DFT results

We ran BEEF-vdW on TaW$_{7}$ (space group No. 200) and found that its DOS within ~0.4 eV of E$_{F}$ is 0.571 states/eV per atom.

We ran GGA-PBEsol on La$_{2}$AsSe (space group No. 166) and found that its DOS within ~0.4 eV of E$_{F}$ is 0.410 states/eV per atom.

We ran HSE on neutral Nb on the Ru site (NbRu) (13-fold site) in NbRu$_{3}$Si$_{2}$ (space group No. 123) (24-atom cell) and found that its DOS within ~0.4 eV of E$_{F}$ is 0.343 states/eV per atom.

When neutral Mn on the In site (MnIn) in MnCu$_{4}$In (space group No. 186) (36-atom cell) is calculated with GGA-PBEsol, the DOS within ~0.4 eV of E$_{F}$ is 0.468 states/eV per atom, the spin polarization near E$_{F}$ is -21.65 %, the net spin magnetisation per cell is 28.41 Bohr magnetons and the largest atomic spin magnetic moment is 3.933 Bohr magnetons.